- CdAl3N in Pm-3m: HSE06 (remark: doubtful) mean density of states in a window of roughly ±0.2 eV centred on EF 0.450 states/eV per atom
- BaSrCdMoO6 in F-43m: LDA+U (remark: doubtful) directionally averaged hole effective mass (harmonic mean) 0.658 m0
- PbSi5 in C2/m, -1.2% biaxial strain in the (001) plane: LDA energy relative to the unstrained structure 2.925 meV/atom, ⟨σ∥⟩ (tension positive) -1.803 GPa
- Hf2WPd in P4/mmm, +4.5% uniaxial strain along [110], other dimensions held: HSE06 mean density of states in a window of roughly ±0.2 eV centred on EF 0.584 states/eV per atom, mean Fermi speed 5.024 10⁵ m/s, energy relative to the unstrained structure 29.00 meV/atom, uniaxial tensile stress (negative in compression) 10.90 GPa
- Hf2ZrRh in P4/mmm, +1.6% uniaxial strain along [110], other dimensions held: HSE06 lowest optical phonon frequency at Γ (imaginary shown as negative) 71.62 cm-1
- CdHgZn2Se4 in R3m: PET-MAD-S 1.6+D3(BJ) (machine-learned potential) ΔEf -0.65 eV per atom
- YZrIr2Al in I-4m2, -2.4% uniaxial strain along [001]: mBEEF (remark: doubtful) energy relative to the unstrained structure 5.329 meV/atom
- ZrSc2Fe3Pt6 in C2/m: PET-OMat-S (machine-learned potential) polycrystalline shear wave velocity 2.317 km/s, Debye temperature (elastic) 308.0 K
- Cu4Zn2SiGeSe5S3 in P1: GGA-PBEsol ΔEf -0.43 eV per atom
- Ti3Pt3Ge2C in I-4m2: GGA-PBEsol V/N 16.2 Å3/atom
- LaYIn2Sc4Te4 in I4mm: vdW-DF2 ΔEf -0.55 eV per atom
- TaAlB4 in P6/mmm: HSE12s V/N 8.7 Å3/atom